First-principles data

Task: estimate the DFT (r2SCAN) result for K2SrHgF8 in P2/m.
Answer: conduction-band effective mass 14.00 m₀

Task: estimate the DFT (r2SCAN) result for CaNpTiO6 in P-31c.
Answer: conduction-band effective mass 13.00 m₀

Task: estimate the r2SCAN+rVV10 result for KTlSe3 in Cmc21.
Answer: conduction-band effective mass 0.29 m₀

Task: estimate the r2SCAN+rVV10 result for C15H17FN2O2 in P-1.
Answer: conduction-band effective mass 4.30 m₀

Q: What does r2SCAN+rVV10 give for SrSnTeSe in Pmm2?
A: The conduction-band effective mass is 0.31 m₀.

Task: estimate the DFT (r2SCAN) result for Ba2PbYbO6 in P-1.
Answer: conduction-band effective mass 1.80 m₀

Task: estimate the r2SCAN+rVV10 result for Ra3V2S8 in R-3m.
Answer: conduction-band effective mass 2.30 m₀

Q: What does DFT (r2SCAN) give for perovskite LaZrO2N?
A: The conduction-band effective mass is 0.62 m₀.

Task: estimate the DFT (r2SCAN) result for mercury thioindate thiospinel.
Answer: conduction-band effective mass 0.10 m₀

Task: estimate the r2SCAN+rVV10 result for Dy2CBrCl in P3m1.
Answer: conduction-band effective mass 0.48 m₀

Q: What does r2SCAN+rVV10 give for KAgPuBr6 in P-31c?
A: The conduction-band effective mass is 24.00 m₀.

Task: estimate the r2SCAN+rVV10 result for Sr3La2UAs6 in C2/m.
Answer: conduction-band effective mass 23.00 m₀

Task: estimate the r2SCAN+rVV10 result for anti-Ruddlesden-Popper Ba4Sb2O.
Answer: conduction-band effective mass 0.25 m₀

Task: estimate the r2SCAN+U result for CoVO4 in Cmcm.
Answer: conduction-band effective mass 2.20 m₀

Task: estimate the r2SCAN+U result for RbFePdF6 in P312.
Answer: conduction-band effective mass 24.00 m₀

Q: What does DFT (r2SCAN) give for MgHf(SO4)3 in R3c?
A: The conduction-band effective mass is 4.80 m₀.

Task: estimate the DFT (r2SCAN) result for Hg2SiF8 in C2/m.
Answer: conduction-band effective mass 0.53 m₀

Task: estimate the DFT (r2SCAN) result for Sr3O2(PO4) in Cmc21.
Answer: conduction-band effective mass 3.90 m₀

Q: What does DFT (r2SCAN) give for Li2PaF6 in P-31m?
A: The conduction-band effective mass is 41.00 m₀.

Task: estimate the r2SCAN+rVV10 result for Ba4P2O in I4/mmm.
Answer: conduction-band effective mass 0.31 m₀

Task: estimate the r2SCAN+rVV10 result for Ba5Ge2Te2 in Cmce.
Answer: conduction-band effective mass 0.87 m₀

Task: estimate the DFT (r2SCAN) result for Li4CuNBr2 in Immm.
Answer: conduction-band effective mass 0.42 m₀

Q: What does DFT (r2SCAN) give for Nd2MoN4 in Fddd?
A: The conduction-band effective mass is 0.37 m₀.

Task: estimate the r2SCAN+rVV10 result for C6H11NO3 in P21.
Answer: conduction-band effective mass 8.30 m₀

Task: estimate the DFT (r2SCAN) result for yttrium orthoscandate in P63cm.
Answer: conduction-band effective mass 0.99 m₀

Task: estimate the r2SCAN+rVV10 result for Li2ScBr5 in Cm.
Answer: conduction-band effective mass 5.80 m₀

Task: estimate the r2SCAN+rVV10 result for C9H8N2O6 in P-1.
Answer: conduction-band effective mass 4.00 m₀

Task: estimate the DFT (r2SCAN) result for NaLiGeF6 in P312.
Answer: conduction-band effective mass 0.71 m₀

Q: What does r2SCAN+rVV10 give for bismuth tellurium iodide in P3m1?
A: The conduction-band effective mass is 0.37 m₀.

Q: What does DFT (r2SCAN) give for NaLi3(NH2)4 in I-4?
A: The conduction-band effective mass is 0.56 m₀.

Task: estimate the r2SCAN+rVV10 result for Zn2In2Se5 in R3m.
Answer: conduction-band effective mass 0.09 m₀

Q: What does r2SCAN+U+rVV10 give for RbK2VBr6 in R3?
A: The conduction-band effective mass is 16.00 m₀.